Relaxed structures from a DFT study of P on B's site at the B core of the 30° Shockley partial in BAs (F-43m)

They can include metastable forms and reference structures, such as a clean host or a free molecule. Learned potentials proposed many of the starting structures, and made any amorphous part.

The defect in the dipole's cell (As288B287P), relaxed in r2SCAN:
576
Lattice="18.0959 -16.6167 0.8433 17.1672 16.6167 -0.6945 0 0 13.5337" pbc="T T T"
As 10.554 7.949 -0.268
B 12.529 8.635 -0.171
B 24.257 8.643 -0.207
As 12.548 10.719 -0.153
B 14.575 3.104 -0.056
As 14.525 5.177 -0.113
As 20.394 5.181 -0.088
B 16.48 5.866 -0.09
B 22.332 5.879 -0.131
As 16.464 7.938 -0.105
As 22.317 7.942 -0.143
B 18.419 8.627 -0.099
As 18.428 10.698 -0.078
B 14.524 11.398 -0.09
B 20.38 11.386 -0.096
As 18.503 2.414 -0.015
B 20.437 3.113 -0.04
As 14.577 13.474 -0.027
As 20.41 13.458 -0.043
B 16.55 14.168 0.002
As 10.888 -0.382 0.144
As 16.661 -0.353 0.09
B 12.791 0.329 0.08
B 18.588 0.342 0.071
B 22.645 -2.414 0.225
B 10.935 -2.467 0.252
As 24.71 -5.856 0.379
B 9.053 -5.291 0.404
As 9.044 -3.265 0.395
As 26.694 -3.011 0.418
As 7.091 -5.929 0.502
B 26.684 -5.129 0.472
B 5.185 -2.469 0.609
B 28.742 -2.393 0.735
As 5.247 -0.369 0.747
B 3.355 0.348 0.82
As 34.779 -0.354 0.965
As 29.046 -0.337 0.958
B 32.866 0.354 1
As 3.553 2.431 1.003
B 5.559 3.106 1.082
As 5.598 5.185 1.156
B 29.146 3.177 1.274
As 29.147 5.238 1.316
B 7.583 5.853 1.318
B 9.566 8.661 1.389
As 9.645 2.359 1.495
As 27.18 2.646 1.486
As 11.564 5.167 1.494
As 23.315 5.198 1.55
B 25.247 5.914 1.453
As 13.517 7.944 1.538
As 25.239 7.965 1.455
B 11.605 3.088 1.563
B 23.349 3.131 1.596
As 17.467 5.175 1.612
B 13.528 5.865 1.557
B 19.413 5.867 1.603
As 19.395 7.935 1.589
B 15.482 8.63 1.581
B 21.341 8.624 1.56
As 15.496 10.706 1.604
As 21.344 10.687 1.577
B 17.459 11.394 1.623
B 21.517 0.351 1.741
As 15.573 2.411 1.662
As 21.424 2.423 1.655
B 17.515 3.105 1.663
As 17.503 13.468 1.681
B 19.46 14.164 1.674
As 15.801 -14.173 1.843
B 17.757 -13.474 1.839
As 8.079 -0.562 1.844
As 13.752 -0.361 1.799
As 19.588 -0.351 1.768
As 25.196 -0.37 1.772
B 9.89 0.309 1.811
B 15.679 0.34 1.77
As 17.802 -11.403 1.902
B 19.764 -10.714 1.922
As 19.778 -8.641 1.948
B 15.868 -7.946 1.944
As 15.849 -5.878 1.933
B 17.796 -5.187 1.923
As 11.911 -3.142 1.945
As 17.747 -3.116 1.875
B 13.837 -2.433 1.884
B 19.691 -2.423 1.874
B 13.925 -10.699 1.952
As 13.921 -8.636 1.974
B 21.742 -7.956 1.992
As 21.729 -5.881 1.976
B 11.947 -5.21 1.988
B 23.691 -5.192 2.038
As 23.639 -3.12 1.972
B 25.599 -2.401 2.028
As 25.695 -8.664 2.139
B 10.026 -7.983 2.076
As 10.017 -5.934 2.082
B 8.069 -2.565 2.093
As 27.677 -5.854 2.208
B 6.119 -5.249 2.218
As 6.131 -3.195 2.256
P 27.156 0.505 2.315
B 29.663 -5.193 2.372
As 29.708 -3.112 2.439
B 6.338 0.315 2.441
B 31.71 -2.439 2.516
As 2.389 -0.359 2.495
B 0.472 0.349 2.539
As 31.899 -0.351 2.681
B 30.008 0.353 2.736
As 6.557 2.382 2.771
As 30.082 2.454 2.922
B 28.171 5.92 3.037
B 8.579 3.028 3.09
As 8.579 5.136 3.055
B 10.554 5.852 3.15
As 10.554 7.951 3.116
B 26.19 3.295 3.182
As 26.201 5.306 3.151
As 22.32 7.94 3.24
B 12.528 8.637 3.214
B 24.264 8.631 3.176
As 12.544 10.723 3.234
As 12.621 2.398 3.304
As 24.306 2.461 3.299
B 14.572 3.102 3.329
B 20.442 3.11 3.345
As 14.524 5.175 3.27
As 20.398 5.179 3.295
B 16.479 5.866 3.293
B 22.338 5.877 3.253
As 16.464 7.938 3.277
B 18.42 8.627 3.283
As 18.43 10.699 3.303
B 14.521 11.4 3.297
B 20.383 11.388 3.286
As 20.419 13.461 3.337
As 18.508 2.414 3.367
As 14.568 13.476 3.364
B 16.542 14.168 3.39
As 18.709 -14.177 3.518
B 20.685 -13.479 3.545
As 10.828 -0.386 3.541
As 16.674 -0.352 3.47
As 22.428 -0.344 3.491
B 12.755 0.327 3.476
B 18.605 0.343 3.453
B 24.304 0.371 3.452
B 14.854 -13.465 3.566
As 14.884 -11.396 3.625
As 20.736 -11.407 3.614
B 16.835 -10.708 3.606
As 16.842 -8.638 3.631
B 18.797 -7.949 3.636
As 18.78 -5.879 3.625
B 14.868 -5.191 3.625
B 20.734 -5.191 3.648
As 14.823 -3.122 3.579
As 20.681 -3.12 3.595
B 10.926 -2.458 3.638
B 16.759 -2.424 3.554
B 22.626 -2.415 3.623
B 22.713 -10.727 3.678
As 11.005 -8.65 3.745
As 22.733 -8.644 3.701
B 12.946 -7.951 3.679
As 12.93 -5.888 3.669
B 24.707 -7.957 3.797
As 24.708 -5.861 3.766
B 9.039 -5.25 3.79
As 9.019 -3.192 3.785
As 26.689 -3.033 3.811
As 7.093 -5.929 3.884
B 26.683 -5.141 3.854
B 5.203 -2.47 3.99
B 28.725 -2.392 4.125
As 5.319 -0.38 4.111
B 3.399 0.341 4.183
B 27.161 0.583 4.284
As 34.754 -0.355 4.368
As 28.988 -0.321 4.424
B 32.831 0.354 4.415
As 3.562 2.426 4.38
B 5.563 3.103 4.456
As 5.601 5.184 4.535
B 29.137 3.195 4.653
As 29.148 5.242 4.7
B 7.585 5.851 4.7
As 27.201 2.566 4.786
B 9.565 8.66 4.774
As 9.627 2.353 4.879
B 11.596 3.081 4.947
As 11.56 5.163 4.878
As 23.311 5.202 4.944
B 13.526 5.862 4.94
B 25.241 5.926 4.873
As 13.516 7.94 4.92
As 25.236 7.972 4.861
B 21.34 8.623 4.943
As 15.575 2.411 5.044
B 17.517 3.105 5.045
B 23.339 3.135 4.995
As 17.468 5.175 4.994
B 19.413 5.867 4.985
As 19.395 7.934 4.971
B 15.482 8.628 4.963
As 15.498 10.702 4.985
As 21.342 10.685 4.96
B 17.462 11.392 5.004
As 25.452 -0.294 5.088
B 15.685 0.34 5.145
As 21.416 2.424 5.051
As 17.508 13.466 5.06
B 19.466 14.163 5.053
As 15.791 -14.173 5.238
B 17.752 -13.473 5.227
As 13.763 -0.361 5.17
As 19.569 -0.351 5.177
B 9.809 0.3 5.213
B 21.484 0.351 5.165
As 17.799 -11.402 5.289
B 13.922 -10.694 5.336
B 19.763 -10.712 5.307
As 19.779 -8.638 5.333
B 15.868 -7.945 5.328
As 15.848 -5.878 5.318
B 17.794 -5.187 5.308
As 11.914 -3.142 5.323
As 17.743 -3.117 5.262
B 13.84 -2.433 5.264
B 19.685 -2.423 5.264
As 13.922 -8.633 5.358
B 21.745 -7.95 5.377
As 21.736 -5.871 5.36
B 11.948 -5.21 5.368
B 23.702 -5.172 5.421
As 23.666 -3.089 5.355
B 25.633 -2.357 5.407
As 25.695 -8.665 5.523
B 10.025 -7.982 5.455
As 10.019 -5.935 5.453
B 8.052 -2.561 5.524
As 27.673 -5.854 5.595
B 6.116 -5.253 5.602
As 6.123 -3.202 5.646
B 29.657 -5.189 5.759
As 29.693 -3.104 5.836
As 8.055 -0.557 5.804
B 6.253 0.329 5.843
B 31.694 -2.434 5.907
As 2.412 -0.359 5.86
B 0.497 0.349 5.907
As 31.821 -0.343 6.097
B 29.88 0.388 6.193
As 6.538 2.389 6.159
As 30.044 2.468 6.319
As 8.576 5.135 6.44
B 28.173 5.913 6.422
B 8.573 3.028 6.476
As 26.232 5.222 6.529
B 10.553 5.851 6.533
As 10.554 7.948 6.499
B 26.249 3.149 6.554
B 22.33 5.881 6.639
As 22.316 7.943 6.625
B 12.529 8.634 6.594
B 24.256 8.646 6.562
As 12.548 10.717 6.612
As 12.627 2.4 6.684
As 24.333 2.449 6.677
B 14.575 3.104 6.711
B 20.435 3.114 6.732
As 14.525 5.176 6.653
As 20.392 5.182 6.681
B 16.481 5.866 6.676
As 16.465 7.937 6.66
B 18.42 8.626 6.667
As 18.429 10.697 6.687
B 14.525 11.397 6.675
B 20.381 11.386 6.67
As 14.577 13.471 6.739
As 20.412 13.458 6.721
As 22.53 -0.338 6.845
B 12.791 0.329 6.847
B 18.582 0.342 6.845
B 24.469 0.386 6.79
As 18.501 2.414 6.754
B 16.551 14.167 6.766
As 18.718 -14.177 6.897
B 20.691 -13.48 6.924
B 16.753 -2.425 6.94
As 10.888 -0.382 6.91
As 16.658 -0.353 6.859
B 14.835 -13.467 6.956
As 14.877 -11.397 7.011
As 20.74 -11.407 6.995
B 16.831 -10.708 6.991
As 16.842 -8.637 7.015
B 18.798 -7.947 7.02
As 18.783 -5.875 7.008
B 14.865 -5.191 7.01
B 20.739 -5.185 7.031
As 14.819 -3.122 6.964
As 20.692 -3.111 6.976
B 10.935 -2.466 7.019
B 22.644 -2.409 7.002
B 22.716 -10.729 7.06
As 11 -8.65 7.13
As 22.734 -8.644 7.083
B 12.943 -7.952 7.063
As 12.925 -5.889 7.054
As 24.708 -5.857 7.149
B 24.707 -7.954 7.18
B 9.052 -5.291 7.17
B 26.681 -5.134 7.24
As 9.044 -3.264 7.162
As 26.686 -3.022 7.198
As 7.091 -5.927 7.269
B 5.187 -2.469 7.374
B 28.709 -2.375 7.531
As 5.252 -0.369 7.509
B 3.362 0.348 7.58
As 34.782 -0.356 7.727
B 32.869 0.353 7.769
As 3.556 2.431 7.767
B 5.56 3.106 7.847
As 28.858 -0.295 7.903
As 5.599 5.186 7.922
B 29.117 3.189 8.061
As 29.142 5.236 8.091
B 7.584 5.853 8.084
B 25.243 5.926 8.226
As 25.237 7.971 8.226
B 9.567 8.659 8.156
As 9.645 2.359 8.262
As 27.183 2.529 8.27
B 11.605 3.088 8.33
As 11.564 5.167 8.261
As 23.315 5.202 8.319
B 13.528 5.864 8.323
As 13.518 7.942 8.303
B 15.483 8.628 8.347
B 21.341 8.625 8.328
As 21.343 10.688 8.344
As 15.572 2.412 8.43
As 21.425 2.424 8.425
B 17.514 3.106 8.431
B 23.349 3.136 8.368
As 17.466 5.176 8.379
B 19.412 5.869 8.371
As 19.395 7.936 8.356
As 15.499 10.703 8.368
B 17.462 11.392 8.387
As 17.508 13.466 8.444
B 19.465 14.163 8.438
As 19.588 -0.349 8.539
As 25.392 -0.294 8.542
B 15.676 0.34 8.538
B 21.516 0.352 8.515
As 15.802 -14.173 8.613
B 17.758 -13.473 8.605
As 17.747 -3.115 8.643
B 19.691 -2.421 8.643
As 8.079 -0.562 8.612
As 13.75 -0.36 8.567
B 9.89 0.309 8.578
As 17.803 -11.402 8.67
B 13.917 -10.696 8.722
B 19.765 -10.712 8.688
As 13.921 -8.634 8.742
As 19.78 -8.638 8.715
B 15.867 -7.944 8.711
As 15.849 -5.877 8.701
As 21.736 -5.873 8.743
B 17.795 -5.185 8.691
As 11.91 -3.141 8.713
As 23.663 -3.095 8.739
B 13.836 -2.433 8.652
B 10.025 -7.979 8.845
B 21.745 -7.951 8.759
As 10.017 -5.931 8.85
B 11.946 -5.209 8.755
B 23.698 -5.174 8.806
B 25.616 -2.358 8.797
As 25.696 -8.664 8.905
B 8.069 -2.564 8.86
B 27.168 0.572 8.941
As 27.679 -5.857 8.974
B 6.119 -5.248 8.985
As 6.131 -3.195 9.023
B 29.667 -5.197 9.135
As 29.713 -3.117 9.203
B 6.339 0.315 9.207
B 31.718 -2.442 9.28
As 2.402 -0.359 9.253
B 0.493 0.349 9.293
As 31.921 -0.356 9.441
B 30.042 0.349 9.508
As 6.557 2.382 9.538
As 30.091 2.452 9.684
As 8.579 5.136 9.822
B 28.17 5.926 9.804
B 8.579 3.028 9.857
B 26.207 3.291 9.92
As 26.207 5.296 9.907
B 10.555 5.852 9.917
As 10.555 7.95 9.883
B 24.263 8.634 9.945
As 14.523 5.175 10.037
B 22.336 5.88 10.019
As 16.464 7.938 10.045
As 22.319 7.942 10.008
B 12.53 8.634 9.979
As 12.549 10.716 9.996
As 12.62 2.398 10.071
As 18.507 2.415 10.134
As 24.324 2.461 10.058
B 14.571 3.103 10.096
B 20.441 3.112 10.11
As 20.397 5.181 10.062
B 16.479 5.866 10.06
B 18.419 8.628 10.051
As 18.43 10.699 10.071
B 14.526 11.396 10.061
B 20.383 11.389 10.053
As 14.58 13.47 10.124
As 20.419 13.462 10.104
As 16.673 -0.352 10.238
As 22.472 -0.337 10.237
B 12.753 0.328 10.244
B 18.603 0.343 10.219
B 24.358 0.372 10.177
B 16.553 14.167 10.151
As 18.716 -14.177 10.281
B 14.859 -13.463 10.332
B 20.689 -13.478 10.31
As 14.823 -3.121 10.346
B 16.758 -2.423 10.321
As 10.826 -0.385 10.309
As 14.886 -11.395 10.391
As 20.739 -11.405 10.38
B 16.836 -10.705 10.372
B 22.715 -10.725 10.444
As 16.845 -8.636 10.398
B 12.946 -7.948 10.446
B 18.799 -7.947 10.403
As 12.93 -5.887 10.436
As 18.783 -5.876 10.391
B 14.868 -5.189 10.392
B 20.737 -5.186 10.414
As 20.69 -3.114 10.359
B 10.925 -2.457 10.406
B 22.637 -2.407 10.384
As 11.005 -8.647 10.513
As 22.735 -8.642 10.467
As 24.713 -5.856 10.53
B 24.709 -7.953 10.563
B 9.038 -5.248 10.558
B 26.689 -5.138 10.619
As 9.018 -3.191 10.553
As 26.706 -3.031 10.567
As 7.092 -5.927 10.653
B 5.203 -2.47 10.757
B 27.246 0.563 10.771
B 28.747 -2.396 10.887
As 5.319 -0.38 10.879
B 3.401 0.341 10.95
As 34.79 -0.356 11.117
As 29.02 -0.324 11.141
As 3.562 2.427 11.146
B 32.89 0.352 11.151
B 5.563 3.103 11.223
As 5.601 5.184 11.302
B 29.145 3.195 11.405
As 27.225 2.511 11.487
As 29.151 5.239 11.459
B 7.585 5.852 11.467
B 9.566 8.662 11.541
As 9.626 2.353 11.647
As 11.559 5.163 11.646
B 25.244 5.921 11.626
As 25.238 7.969 11.626
B 11.595 3.081 11.715
B 23.344 3.136 11.745
As 23.313 5.202 11.707
B 13.526 5.862 11.708
As 13.517 7.941 11.688
As 19.394 7.935 11.739
B 15.483 8.628 11.731
B 21.34 8.624 11.71
As 21.341 10.685 11.729
As 25.532 -0.283 11.789
As 15.575 2.412 11.811
As 21.421 2.425 11.811
B 17.516 3.106 11.812
As 17.467 5.176 11.762
B 19.413 5.868 11.752
As 15.499 10.702 11.753
B 17.462 11.393 11.772
As 17.509 13.466 11.828
B 19.466 14.163 11.821
As 13.762 -0.361 11.937
As 19.578 -0.35 11.934
B 15.685 0.34 11.912
B 21.498 0.353 11.905
As 15.808 -14.174 11.995
B 17.761 -13.471 11.991
As 17.746 -3.116 12.027
B 13.84 -2.433 12.031
B 19.688 -2.422 12.026
B 9.806 0.3 11.981
As 17.804 -11.4 12.053
B 13.923 -10.693 12.1
B 19.766 -10.71 12.073
As 13.924 -8.633 12.124
As 19.782 -8.636 12.099
B 15.869 -7.943 12.094
B 21.747 -7.948 12.142
As 15.849 -5.877 12.084
As 21.74 -5.869 12.125
B 11.948 -5.21 12.135
B 17.795 -5.186 12.074
As 11.914 -3.141 12.09
As 23.678 -3.084 12.114
B 10.026 -7.981 12.221
As 10.018 -5.934 12.221
B 23.706 -5.168 12.185
B 25.645 -2.346 12.156
As 25.697 -8.664 12.288
B 8.05 -2.56 12.293
As 27.677 -5.853 12.359
B 6.115 -5.252 12.37
As 6.122 -3.201 12.415
B 29.666 -5.197 12.519
As 29.714 -3.117 12.585
As 8.053 -0.557 12.577
As 2.413 -0.359 12.63
B 6.25 0.329 12.612
B 31.714 -2.437 12.663
B 0.5 0.349 12.675
As 31.897 -0.348 12.812
B 30.001 0.38 12.837
As 6.537 2.39 12.927
As 30.071 2.455 13.052
B 8.572 3.028 13.244
As 8.576 5.135 13.208
B 28.178 5.909 13.18
B 26.249 3.123 13.26
As 26.24 5.214 13.28
B 10.553 5.851 13.301
As 24.331 2.449 13.429
B 24.478 0.393 13.487
As 12.627 2.4 13.451
As 22.528 -0.341 13.588
As 18.72 -14.177 13.664
B 14.848 -13.465 13.713
B 20.692 -13.48 13.691
As 14.819 -3.122 13.73
As 20.692 -3.112 13.739
B 16.754 -2.425 13.705
As 14.884 -11.396 13.772
As 20.74 -11.407 13.762
B 16.835 -10.707 13.756
B 22.717 -10.728 13.827
As 16.844 -8.636 13.781
As 22.735 -8.644 13.849
B 12.944 -7.954 13.828
B 18.799 -7.947 13.786
As 12.926 -5.889 13.82
As 18.784 -5.875 13.774
B 14.865 -5.191 13.776
B 20.739 -5.186 13.796
As 11.001 -8.652 13.895
B 24.709 -7.954 13.946
